Computed values

Within PET-OMat-S (machine-learned potential), CoAu<sub>2</sub>In<sub>3</sub> in P3m1 (remark: doubtful: it relaxed to a cell whose proportions differ from the given one's by over 8%) is found to have an E<sub>form</sub> of 0.12 eV/atom. Within PBE+D3(BJ), TaPtS<sub>4</sub> in P2/m is found to have an E<sub>form</sub> of -0.68 eV/atom. MgSnSb<sub>2</sub> in R3m was studied in r2SCAN+D3(BJ) (remark: doubtful: it includes the strain energy of another functional's geometry), where its E<sub>form</sub> equals -0.14 eV/atom. Within PET-MAD-S 1.6 (machine-learned potential), MoSiC<sub>2</sub> in P3m1 (P3m1 order with 38% unlike pairs) is found to have an E<sub>form</sub> of 0.17 eV/atom. Within LAK, Ge3Si in P-4m2 is found to have an E<sub>form</sub> of 0.03 eV/atom. Within r²SCAN, Nb<sub>3</sub>TaO<sub>8</sub> in C222 (remark: doubtful: it includes the strain energy of another functional's geometry) is found to have an E<sub>form</sub> of -2.81 eV/atom. HfTaC in R3m was studied in PBEsol, where its E<sub>form</sub> equals -0.62 eV/atom. Within SevenNet-0 (machine-learned potential), Ga<sub>5</sub>P<sub>2</sub>AsSb<sub>2</sub> in Cm is found to have an E<sub>form</sub> of -0.26 eV/atom. InAlAs<sub>2</sub> in F-43m was studied in MACE-MPA-0+D3(BJ) (machine-learned potential), where its E<sub>form</sub> equals -0.27 eV/atom. Within LAK, HfV<sub>2</sub>Nb<sub>2</sub>N<sub>5</sub> in R3m (remark: doubtful: it includes the strain energy of another functional's geometry) is found to have an E<sub>form</sub> of -1.17 eV/atom. Within PET-OMat-S (machine-learned potential), MoSn<sub>2</sub>Se<sub>6</sub> in R-3 (remark: doubtful: it includes the strain energy of another functional's geometry) is found to have an E<sub>form</sub> of -0.33 eV/atom. Within vdW-DF-cx, Li2PbSn in P4/mmm is found to have an E<sub>form</sub> of -0.32 eV/atom.